Computed values

| crystal | symmetry | system | method | density of states within about 0.4 eV of the Fermi energy [states/eV per atom] |
|---|---|---|---|---|
| trigonal Pt3 S4 Se6 Ti2 | P3m1, trigonal | at a pressure of 4 GPa | HSE06+D3(BJ) | 0.190 |